{"compound": "NbW2MoS8", "space_group": "P3m1", "system": "neutral Mo-on-W antisite (site 1 of 2), 36-atom cell, from the pure elements", "method": "PBE+D3(BJ)", "defect formation enthalpy ΔHf [eV]": -0.18}
{"compound": "HfTiGa4", "space_group": "I-4m2", "system": "neutral Hf vacancy, 24-atom cell, from the pure elements", "method": "PET-OMAD-S (machine-learned potential)", "defect formation enthalpy ΔHf [eV]": 2.14}
{"compound": "Al5GaNP2As3", "space_group": "Cm", "system": "neutral Ga interstitial, 36-atom cell, from the pure elements", "method": "DFT-r2SCAN", "defect formation enthalpy ΔHf [eV]": 1.57}
{"compound": "CHfN3Ti3", "space_group": "R3m", "system": "neutral Ti-on-Hf antisite defect, 32-atom cell, chemical potentials of the pure elements", "method": "MACE-MPA-0 (machine-learned potential)", "defect formation enthalpy ΔHf [eV]": 0.19}
{"compound": "BaSnO3", "space_group": "Cmmm", "system": "neutral Ba vacancy, under -1.2% of biaxial strain in the (110) plane, 30-atom cell, from the pure elements", "method": "DFT-PBE", "defect formation enthalpy ΔHf [eV]": 8.56}
{"compound": "Zr (zirconium)", "space_group": "Fm-3m", "system": "neutral native Zr interstitial, 27-atom cell, chemical potentials of the pure elements", "method": "DFT-PBE", "remark": "doubtful: it includes the strain energy of another functional's geometry", "defect formation enthalpy ΔHf [eV]": 5.11}
{"compound": "wurtzite CdTe", "space_group": "P63mc", "system": "neutral Cd vacancy, 36-atom cell, Te-rich", "method": "SevenNet-0 (machine-learned potential)", "defect formation enthalpy ΔHf [eV]": 0.52}
{"compound": "GePtTi", "space_group": "I-4m2", "system": "neutral Ti-on-Ge antisite defect, 24-atom supercell, +0.8% in-plane biaxial strain, (001)-oriented in the ordered crystal's frame, pure-element reservoirs", "method": "SevenNet-l3i5+D3(BJ) (machine-learned potential)", "defect formation enthalpy ΔHf [eV]": 1.95}
{"compound": "NbSSe7W3", "space_group": "P3m1", "system": "neutral W-on-Se antisite defect (site 7 of 7), 36-atom cell, chemical potentials of the pure elements", "method": "rev-vdW-DF2", "defect formation enthalpy ΔHf [eV]": 4.74}
{"compound": "W3Ge2Si4", "space_group": "Fmm2", "system": "neutral Ge-on-Si antisite (next to 5 Si and 5 W), 27-atom cell, from the pure elements", "method": "DFT-PBE", "remark": "doubtful: it includes the strain energy of another functional's geometry", "defect formation enthalpy ΔHf [eV]": 0.83}
{"compound": "K2Se3 (dipotassium triselenide)", "space_group": "Cc", "system": "neutral native Se interstitial, supercell size: 30 atoms, chemical potential limit: K-rich", "method": "DFT (LDA)", "defect formation enthalpy ΔHf [eV]": 2.34}
{"compound": "PbSnO2", "space_group": "I-4m2", "system": "neutral O vacancy (site 3 of 4), 32-atom cell, from the pure elements", "method": "DFT-PBE", "remark": "doubtful: it includes the strain energy of another functional's geometry", "defect formation enthalpy ΔHf [eV]": 3.52}